Calculated properties

## BrNbTe(100) slab in C2/m, monoclinic
r2SCAN+D4 results
ionization potential: 5.03 eV

## BiNaNi7 in P4/nmm, tetragonal
r2SCAN+rVV10 results
crystal density: 7.96 g/cm³
E_hull (compound itself excluded from the hull): 90 meV per atom
cohesive energy: 4.22 eV per atom
total DOS at the Fermi energy: 0.93 per eV per atom

## kesterite BeCu2Se4Sn
HSE06 with spin-orbit coupling where it matters, averaged at 300 K, over all directions results
direction-averaged hole mass from HSE06: 0.72 m_0

## TiW2B4 in Pmma, (112) surface
r²SCAN results
surface energy σ: 2.62 J m-2

## GaN2Nd in I-42d, tetragonal
r²SCAN results
remark: 4f moments left out
magnetic moment per atom: 0.00 μ_B/atom

## Ag3As6La3LiMg2 in P31m, trigonal
GGA-PBEsol results
volume per atom: 22.8 Å³/atom

## Bi12O20Zr sillenite
HSE results
calculated bandgap energy: 3.37 eV

## C3Sr2(11-1) slab in C2/m, monoclinic
r2SCAN+rVV10 results
ionization potential: 2.69 eV